First-principles data

According to r²SCAN, orthorhombic Y4O4S3 [Amm2] (at 300 kelvin) has a phonon thermal conductivity (κph) of 7.0 W/mK, an isotopically pure lattice thermal conductivity of 7.0 W/mK, a lattice thermal conductivity of a polycrystal with 100 nm grains of 5.0 W/mK, a thermal diffusivity of the lattice of 3.4 mm²/s, a ρc_v of 2.06 MJ/(m³ K) and a heat-capacity-weighted phonon–phonon linewidth in per cent of frequency of 1.4.
According to r²SCAN, the 2p core orbital of copper in cuprite (cuprous oxide) (reference: copper, in space group 225) has an EB measured from E_VBM of 932.58 eV, a core-level ΔEb of -0.12 eV, a ΔBE (initial-state contribution) of -0.82 eV and a final-state screening contribution to the chemical shift of 0.70 eV.
At the r²SCAN level, alpha-tin monosulfide [Pnma] shows a Fröhlich-model mass m* of valence-band holes of 0.50 m_e and a Fröhlich-model mass m* of conduction electrons of 0.26 m_e.
At the r²SCAN level, KNaO [P4/nmm] (at 300 K) shows a 50% thermal conductivity accumulation frequency at 100 nm grain size of 125 cm-1 and a 90% thermal conductivity accumulation frequency at 100 nm grain size of 292 cm-1.
According to r2SCAN+U and HSE06, orthorhombic dysprosium orthoferrite has a highest infrared-active longitudinal optical mode frequency of 666 cm-1.
At the r²SCAN level, α-strontium metatantalate (at 600 kelvin) shows a 50% quantile of the κL-weighted phonon frequency distribution of 73 cm-1 and a 90% quantile of the κL-weighted phonon frequency distribution of 274 cm-1.
At the r2SCAN + spin-orbit coupling level, stannite copper cadmium tin selenide [I-42m] (remark: The undoped crystal's own electrons and holes change the coefficient by 10 μV/K or more up to 10¹⁹ per cm³ at 300 K, up to 10²⁰ at 600 K and up to 10²⁰ at 900 K, and the second set's often at heavier doping and lower temperature too. Those values, of which some even have their sign reversed, hang on the gap, and on giving electrons and holes the same relaxation time. r2SCAN can close a real gap) shows a thermoelectric power of the undoped crystal at 300 K of -65 μV/K, a thermoelectric power of the undoped crystal at 600 K of -52 μV/K and a thermoelectric power of the undoped crystal at 900 K of -48 μV/K.
At the r²SCAN level, orthorhombic BZBP [Pmn2_1] shows a distance to the convex hull of 0.0 meV/atom, a cohesive energy (E_coh) of 6.23 eV/atom and a ρ of 4.32 g/cm^3.
At the r²SCAN level, orthorhombic barium uranate [Pbcm] (at 300 kelvin) shows a median phonon mean free path for heat conduction of 11 nm, a median velocity of the phonons responsible for heat conduction of 2.2 km s⁻¹ and a τ_median of heat-conducting phonons of 6.3 ps.
At the r2SCAN+U+rVV10 level, CdCl2-type NiCl2 [R-3m] (at 300 K) shows a median phonon mean free path for heat conduction of 21 nm, a median velocity of the phonons responsible for heat conduction of 2.9 km s⁻¹ and a τ_median of heat-conducting phonons of 6.1 ps.
According to r²SCAN, B11 AgTi [P4/nmm] has a resistivity at 300 K with current parallel to a of 8.9 uOhm cm and an electrical resistivity along the c axis at 300 K of 16 uOhm cm.
According to r²SCAN, α-BaZr(PO4)2 [C2/m] (remark: has imaginary modes) has a wavenumber of the most imaginary phonon mode of -36 cm-1 and a largest phonon frequency in the Brillouin zone of 1192 cm-1.
At the r²SCAN level, Tl2SnO3 [Pnma] (at 300 K) shows a third- to second-order force ratio F3/F2 in percent at classical thermal displacements of 17, a percentage share of four-phonon interactions in the scattering of heat-conducting phonons of 15 and a percent of lattice heat conduction due to interband phonon tunneling of 15.
According to r2SCAN and HSE06, Nd2MgIrO6 [P21/c] has a high-frequency relative permittivity of 4.80, an ionic part of the relative permittivity of 11.4, a refractive index (RI) of 2.19, an optical birefringence of 0.067, an electronic zero-frequency reflectivity R(0) of 0.139 and an electronic contribution to the polarizability of 16.2 Å³ per formula unit.
At the HSE06 + spin-orbit coupling level, electrons in TaO(PO4) [P4/n] shows a (PF/τ)_max (300 K) of 22 ×10¹⁰ W/(m K² s), a (PF/τ)_max (600 K) of 47 ×10¹⁰ W/(m K² s) and a (PF/τ)_max (900 K) of 64 ×10¹⁰ W/(m K² s).
According to r²SCAN, In2SiO5 [Pnnm] has an enthalpy of formation of -2.23 eV/atom.
At the r2SCAN + spin-orbit coupling level, orthorhombic RuSbP [Pmn2_1] (remark: The undoped crystal's own electrons and holes change the coefficient by 10 μV/K or more up to 10¹⁸ per cm³ at 300 K, up to 10²⁰ at 600 K and up to 10²⁰ at 900 K, and the second set's often at heavier doping and lower temperature too. Those values hang on the gap, and on giving electrons and holes the same relaxation time. r2SCAN usually makes a gap too narrow. HSE06 gives these bands a gap of 0.61 eV) shows a number density of carriers of each sign without doping at 300 K of 4.1e+17 cm⁻³, a number density of carriers of each sign without doping at 600 K of 1.2e+19 cm⁻³ and a number density of carriers of each sign without doping at 900 K of 5.2e+19 cm⁻³.
According to r2SCAN + spin-orbit coupling, n-type carriers in orthorhombic ordered AgSn0.5Ge0.5S2 [Pmn2_1] has a Seebeck coefficient (1e+18 cm⁻³ doping, 300 K) of -600 μV/K, a Seebeck coefficient (1e+19 cm⁻³ doping, 300 K) of -404 μV/K, a Seebeck coefficient (1e+20 cm⁻³ doping, 300 K) of -226 μV/K and a Seebeck coefficient (1e+21 cm⁻³ doping, 300 K) of -90 μV/K.
According to r²SCAN, cubic intermetallic MgNbOsAl [F-43m] (at 600 kelvin) has a 50% thermal conductivity accumulation frequency at 100 nm grain size of 91 cm-1 and a 90% thermal conductivity accumulation frequency at 100 nm grain size of 208 cm-1.
At the r2SCAN+rVV10 level, orthorhombic calcium lanthanum copper selenide CaLaCuSe3 [Cmcm] shows a nearest-neighbour Cu–Se distance of 2.44 Å, a nearest-neighbour La–Se distance of 2.97 Å and a nearest-neighbour Ca–Se distance of 3.00 Å.
According to r²SCAN, barite-type barium tetrafluoroberyllate has a largest phonon frequency in the Brillouin zone of 950 cm-1, an ωLO,max at Γ of 950 cm-1, a first moment of the normalized phonon density of states of 328 cm-1, a Debye temperature from the first moment of the phonon density of states of 630 K, a largest phonon band gap of 203 cm-1 and a ZPE of 61.1 meV/atom.
At the r2SCAN + spin-orbit coupling level, hole-type charge carriers in trigonal molybdenum nickel phosphide MoNiP8 [P-31c] (remark: The undoped crystal's own electrons and holes change the coefficient by 10 μV/K or more up to 10²¹ per cm³ at 300 K, up to 10²¹ at 600 K and up to 10²¹ at 900 K, and the second set's often at heavier doping and lower temperature too. Those values hang on the overlap, and on giving electrons and holes the same relaxation time. r2SCAN can close a real gap. HSE06 gives these bands no gap) shows a (PF/τ)_max (300 K) of 7.3 ×10¹⁰ W/(m K² s), a (PF/τ)_max (600 K) of 21 ×10¹⁰ W/(m K² s) and a (PF/τ)_max (900 K) of 22 ×10¹⁰ W/(m K² s).
At the r²SCAN level, monoclinic Ca2Sb2O2Se3 [C2/m] shows a high-frequency relative permittivity of 11.4, an ionic part of the relative permittivity of 158, a refractive index (RI) of 3.37, an optical birefringence of 1.641, an electronic zero-frequency reflectivity R(0) of 0.295 and an electronic contribution to the polarizability of 36.8 Å³ per formula unit.
According to r2SCAN + spin-orbit coupling, hole-type charge carriers in monoclinic CdCu2GeTe3Se [Cm] (remark: The undoped crystal's own electrons and holes change the coefficient by 10 μV/K or more up to 10¹⁹ per cm³ at 300 K, up to 10²⁰ at 600 K and up to 10²⁰ at 900 K, and the second set's often at heavier doping and lower temperature too. Those values, of which some even have their sign reversed, hang on the gap, and on giving electrons and holes the same relaxation time. r2SCAN usually makes a gap too narrow. HSE06 gives these bands a gap of 0.52 eV) has a Seebeck coefficient (1e+18 cm⁻³ doping, 300 K) of -2 μV/K, a Seebeck coefficient (1e+19 cm⁻³ doping, 300 K) of 163 μV/K, a Seebeck coefficient (1e+20 cm⁻³ doping, 300 K) of 96 μV/K and a Seebeck coefficient (1e+21 cm⁻³ doping, 300 K) of 39 μV/K.